Computed values

Ge₄Se₃S in P1̄, Si-for-Se substitution (Si_{Se}), chemically ordered alloy, 2i site, 3 Ge neighbors, mean bond length 2.57 Å | hybrid DFT (HSE06) | shortest Si–Ge bond length, q = -1: 2.46 Å | Si dopant offset from the lattice site at q = -1: 0.19 Å | shortest Si–Ge bond length, q = -2: 2.46 Å | Si dopant offset from the lattice site at q = -2: 0.08 Å
Mn_Cu defect 5.4 Å below the Cu(100) surface | BEEF-vdW on rescaled rev-vdW-DF2 geometries (remark: the same calculation in rev-vdW-DF2 missed its lab check on pure metals) | energy of substituting a free manganese atom for copper, with the removed atom going to solid copper: -3.00 eV
vacant In site near the interface of Al₂O₃ with In-terminated InP(001), depth 1.2 Å into InP from interface 1 (top cation-terminated InP(001)/Al₂O₃ interface), bonded to 2 O and 2 P | DFT (r2SCAN) (remark: one site in one model; the defect moves or rebonds away from this site; the same calculation in HSE06 missed its lab check) | effective electron correlation energy, U_eff, of the defect in charge state -1: 0.65 eV
a-InGaO (In:Ga = 1:5), O atom (bonded to 1 In and 2 Ga; 3.60 Å from the defect) at interstitial H (charge -1; as a hydroxyl; nearest metals Ga at 2.6 Å, In at 2.7 Å, Ga at 2.8 Å, Ga at 3.1 Å and Ga at 3.2 Å) | DFT (r2SCAN) (remark: such values missed their lab check; a learned potential made the glass; metals trap two of the electrons, and in HSE06 such forms are almost never as stable as charge +1; includes a lasting rearrangement of the glass) | NQCC C_Q for ¹⁷O: 4.55 MHz | ηQ: 0.28
rock-salt PbSe in Fm-3m, Ge on Se's site | r²SCAN+rVV10 (remark: this charge state isn't settled) | Q_Bader(Ge), q = +4: 0.50 e | Q_Bader(Ge), q = -2: -0.85 e
HfZrO₄ in Pc, Sc–C defect pair (Sc_{Hf}–C_{O}), polar orthorhombic phase, alternating Hf/Zr (001) layers, charge state +2, S = 1/2, O site coordinated by 1 Hf and 2 Zr (average distance 2.11 Å), approximately C1 symmetry | PBEsol on HSE06 geometries | net unpaired spin on all carbon atoms combined: 0.48 electrons | net unpaired spin on all hafnium atoms combined: 0.01 electrons | net unpaired spin on all oxygen atoms combined: 0.29 electrons | net unpaired spin on all scandium atoms combined: 0.09 electrons | net unpaired spin on all zirconium atoms combined: 0.14 electrons
α-quartz SiO₂, Li–Mg defect pair (Liᵢ–Mg_{Si}), net spin moment: 1 μB for charge +2, 2 μB for charge +1, metastable defect configuration for charge +1 | HISS (remark: it has rearranged away from the named sites; the same atoms are lower as another defect) | offset ΔQ of the potential energy curve minima for charge states +2 and +1: 9.56 amu^½ Å | ΔR_max between charge states +2 and +1: 1.09 Å
2H-WS₂ in P6₃/mmc, H–Ta defect pair (Hᵢ–Ta_{W}), 2H polytype, at the measured lattice, charge 0, C2v symmetry, local vibrational mode: the 2nd highest of 4 | RPBE | harmonic vibrational wavenumber: 1591 cm⁻¹
(1̄11) surface of monoclinic HfO₂, originally clean, then Br-substituted (O replaced by 2 Br, 3.1 per nm²), recoil ejection of HfBr from the surface, kick along the outward surface normal applied to HfBr as a unit, bridging ligands included, 4 Hf-O, 1 Hf-Br and 1 Br-Hf surface bonds, Hf 2.50 Å beneath the topmost atom, 1.31 nm² supercell, T = 0 K | RPBE on r²SCAN geometries (remark: not checked against measurements) | unrelaxed removal energy of neutral HfBr (all atoms fixed): 16.61 eV
otherwise H-covered Si(001)-2×1, band of the bend of SiH bonded to three Si (2 modes per cell) beside the reacting site before the step H2O(g) → OH* + H* (at the two atoms of one dimer (bare Si and bare Ge)), 2.4 nm² cell | DFT (PBEsol) (remark: not checked against measurements) | infrared band strength per cell for out-of-plane polarisation: 0.1 km/mol
amorphous phase of In-Ga-Zn-O with 4:1:1 cation stoichiometry, O atom (bonded to 2 In and 1 Ga at 1.91 to 2.17 Å), defect-free quenched configuration #5 | HSE06 on r²SCAN geometries (remark: such values missed their lab check; a learned potential made the glass) | NQCC C_Q for ¹⁷O: 3.29 MHz
GaN, H–Mn defect pair (Hᵢ–Mn_{Ga}), charge +1, spin 2, about Cs symmetry, nucleus: H with 1 N at 1.01 Å and 1 Mn at 1.94 Å, part of the defect, 1.94 Å from the atom with the most spin | PBEsol on HSE06 geometries | ¹H isotropic hyperfine coupling constant: -3.51 MHz | T(¹H) (A∥ = A_iso + 2T): 12.7 MHz | net spin within the atom's Voronoi cell: 0.104 electrons
NiSi in Pnma, pair of substitutional As on the Si site and off-centre substitutional C on the Ni site, MnP structure, 96-atom host supercell | DFT (r2SCAN) (remark: not checked against measurements; may include binding to the vacancy beside C; the interaction reaches far, so further shells and periodic images may matter) | maximum binding energy among the configurations examined (attraction positive): 0.263 eV
amorphous Al2O3 on amorphous InGaZnO4, In atom (bonded to 5 O at 2.11 to 2.47 Å and 1 N at 2.17 Å; bonded to the added N; 0.6 Å into the amorphous Al2O3 from the interface) at an O vacancy with added N (charge +4; spin moment 1 μB; 1.5 Å into the amorphous Al2O3 from the interface) in a stack | HSE06 ΔSCF (remark: atoms' shifts narrowly missed their lab check; one small model of the interface; the mean of any spin-split line; includes a wider rearrangement of the stack; an unsure alignment; atoms move off their sites; the band offset between the layers probably has the wrong sign) | indium 3d binding energy minus its average over the interior of the amorphous InGaZnO₄ lacking the defect: 0.80 eV
C_i near the SiO₂/4H-SiC(112̄0) interface, interface 2, site 0.7 Å inside 4H-SiC, bonding (1C, 3Si) at +2 and (1C, 3Si) at -2 | DFT (r2SCAN) (remark: one site in one model; shallow levels aren't counted; includes a wider rearrangement of the stack; the defect moves or rebonds away from this site; its depth differs with its charge) | thermodynamically stable charge state with EF at the 4H-SiC valence band maximum: 1 e | lowest-formation-energy charge state at the 4H-SiC conduction band minimum: -2 e
TaI₅ adsorbed on Cl-precovered (7.9 nm⁻²) Si-terminated TaSi₂(101̄2), lateral cell area: 1.53 nm² | rev-vdW-DF2 (remark: the surface itself rearranges; the layer rearranges into a lower form than its reference; an adsorbed state may be short-lived; may include a further rebuilding of the surface) | max. Ta-I bond length (adsorbate): 2.72 Å
GaAs, Mo interstitial defect (Moᵢ), most favourable atomic arrangement for each defect charge | DFT (r2SCAN) | V_rel (q = +2, EF = VBM): 13.7 Å³ | relaxation volume ΔV_rel of the +2 charge state, Fermi energy at the conduction band edge: 49.2 Å³ | strain derivative of the defect formation energy, dE_f/dε, for biaxial tension in the (001) plane, q = +2, EF at the VBM: -71 meV/% | rate of change of the formation energy with uniaxial-stress tensile strain along [110], q = +2, Fermi energy at the valence band edge, lowest value over orientations: -39 meV/% | max. dE_f/dε over orientations (uniaxial stress ∥ [110], tensile ε > 0, q = +2, EF = E_VBM): -31 meV/%
O/Si₀.₅Ge₀.₅(100)-p(2×2) (buckled dimers) at 19.6 O nm⁻², from the clean surface, reaction 1/2 O2(g) → O(surface), A = 1.23 nm² per surface cell | HSE06//r²SCAN+rVV10 (remark: r2SCAN+rVV10 missed its lab check on metals; a rebuilt layer, which a real surface needn't reach; one random arrangement of the alloy) | mean ΔE_rxn from zero up to this coverage: -3.90 eV | mean reaction energy between 13.1 nm⁻² and this coverage: -3.67 eV
gas-phase protolysis Ru(CH3)Cp(CO)2 + HI → Ru(CH3)I(CO)2 + CpH | PBE0-D3(BJ)//ωB97X-D3(BJ) (remark: the same calculation in ωB97M-V missed its lab check on activation energies) | enthalpy of activation at 298 K (singlet pathway, from separated reactants): 99.0 kJ/mol
heavily aluminum-doped InP (F-43m, 1.2×10²¹ dopant atoms/cm³ on 6.25% of the indium sites), ordered neutral dopants, r2SCAN+rVV10 lattice parameters of the pristine host, spin-orbit coupling neglected | LAK on r²SCAN geometries (remark: not checked against measurements) | host-band free-carrier density normalised to the dopant density: 0.00
gaseous Cu(acac)(NMe3), name: (acetylacetonato)(trimethylamine)copper | G0W0@ωB97X-D3(BJ)//ωB97X-D3(BJ) (remark: not checked against measurements) | ionization energy of occupied level 7, counted from the highest, degenerate levels grouped: 10.1 eV | ionization energy of occupied level 8, counted from the highest, degenerate levels grouped: 11.2 eV | ionization energy of occupied level 9, counted from the highest, degenerate levels grouped: 11.6 eV | ionization energy of occupied level 10, counted from the highest, degenerate levels grouped: 12.3 eV | ionization energy of occupied level 11, counted from the highest, degenerate levels grouped: 13.0 eV | ionization energy of occupied level 12, counted from the highest, degenerate levels grouped: 13.1 eV
extra O atom at an interstitial site near the amorphous ZrO₂/amorphous Al₂O₃ interface, inside the amorphous ZrO₂ film, 2.7 Å off interface 1, +2 state bonded to 1 aluminum and 1 oxygen, -2 state bonded to 3 aluminum | hybrid DFT (HSE06) (remark: one site in one model; the glass itself may hold the carrier; includes a wider rearrangement of the stack; the defect moves or rebonds away from this site; its depth differs with its charge; this method missed its lab check; includes rebonding) | charge transition level above the a-ZrO₂ VBM for +2 → +1, at the fixed geometry of the initial charge state: 4.97 eV | Franck-Condon shift in the final state of the +2 → +1 charge transition: 4.56 eV | total mass-weighted displacement, +2/+1: 9.1 amu^½ Å
layered hexagonal GaN co-doped with 8.33 cat% Ca and 8.33 cat% Si, held flat, on a wurtzite-phase (0001) template at 0% epitaxial strain, single quasirandom Ga₄₀Ca₄Si₄N₄₈ supercell | r²SCAN+rVV10 | effective coordination number (ECN) of N: 3.1 | average bond distance of N to its bonded neighbors: 1.853 Å
a-InGaO (In:Ga = 3:1), 54 In atoms, defect-free quenched configuration #7 | DFT (r2SCAN) (remark: such values missed their lab check, which had only other elements; a learned potential made the glass) | avg. ¹¹⁵In QCC magnitude (C_Q, all sites): 215 MHz | mean absolute ¹¹⁵In quadrupolar coupling constant C_Q over the 3 sites coordinated by 4 O atoms: 274 MHz | mean absolute ¹¹⁵In quadrupolar coupling constant C_Q over the 16 sites coordinated by 5 O atoms: 215 MHz | mean absolute ¹¹⁵In quadrupolar coupling constant C_Q over the 32 sites coordinated by 6 O atoms: 214 MHz | mean absolute ¹¹⁵In quadrupolar coupling constant C_Q over the 3 sites coordinated by 7 O atoms: 180 MHz
Y single atom on free-standing 1H-phase MoS₂ monolayer with one Re dopant occupying one Mo site | rev-vdW-DF2 on r²SCAN+rVV10 geometries (remark: not checked against measurements; a trap on the path costs more to leave) | penetration barrier through the sheet from the landing site: 3.64 eV
hydrogenated silicon-rich silicon nitride (SRN, a-SiN:H, H atomic fraction 13%) represented by Si₅₂N₅₆H₁₆, reaction Si-H + H2 → Si-H + H2 of one molecule with one Si-H bond, single representative site, d(Si–H) = 1.48 Å, attacked Si coordination: 1 H + 3 N, leaving H coordination: 1 Si | r²SCAN+rVV10 (remark: this method missed its lab check on reaction energies; the glass is a bond-switching model; an exchange, so it measures only a rearrangement of the glass) | ΔG_rxn (25 °C, gas-phase byproduct, each gas at 1 bar): 0.00 eV | ΔG_rxn (400 °C, gas-phase byproduct, each gas at 1 bar): 0.00 eV | ΔG_rxn (900 °C, gas-phase byproduct, each gas at 1 bar): 0.00 eV
a-InZnO (In:Zn = 2:1), O atom (bonded to 2 In and 1 Zn; 2.85 Å from the defect) at interstitial H (charge +1; as a hydroxyl; nearest metals Zn at 2.3 Å, In at 2.6 Å, In at 2.7 Å, In at 2.7 Å and In at 2.8 Å) | DFT (r2SCAN) (remark: not checked against measurements; a learned potential made the glass; the structure isn't a minimum in HSE06; without the cell's charged background, about 0.2 eV higher per unit of positive charge; with the core hole its sign may differ) | initial-state ΔBE(O 1s) vs. the O mean in the defect-free film: -0.27 eV | initial-state contribution to the O 1s binding energy shift, referenced to the same atom with no defect present: -0.05 eV
Cu(CH3CH(CH2)CH3) adsorbed on Al/Cu-terminated θ-CuAl2(101) | optB88-vdW//rev-vdW-DF2 (remark: the same calculation in rev-vdW-DF2 missed its lab check; a bond is so stretched that an adsorbate may be little more than its pieces) | formation energy with Cu(s), CH₄(g) and H₂(g) as reference states: 2.25 eV
Nb₄N₃ in I4/mmm, vacancy-assisted Na migration, on the Nb sublattice, in a pair with one Nb vacancy | DFT (r2SCAN) (remark: this method missed its lab check) | diffusion activation energy at constant vacancy concentration: 3.62 eV
Ca-W co-doped Pbcn HfO₂ (3.12 cat.% Ca, 3.12 cat.% W), zero stress, one Hf₃₀CaWO₆₄ special quasirandom structure (SQS) | r²SCAN+rVV10 | V/N_cation: 36.53 Å³
vacancy-compensated Y-doped zinc-blende ZnO (Y on 8.33% and vacancies on 4.17% of cation sites), zero stress, one Zn₄₂Y₄O₄₈ special quasirandom structure (SQS) | HSE06 on r²SCAN+rVV10 geometries (remark: not checked against measurements) | valence band offset relative to the wurtzite phase (anion-aligned): -0.14 eV | conduction band minimum relative to that of the wurtzite phase, anion-aligned: -0.04 eV
wurtzite ZnO with Li on 4.17% of the cation sites and B on 4.17% of the cation sites, stress-free, one quasi-random Zn44Li2B2O48 cell, uniform polarization reversal through the layered hexagonal structure | HSE06 on r²SCAN+rVV10 geometries (remark: not checked against measurements) | polarisation switching barrier: 136.1 meV per formula unit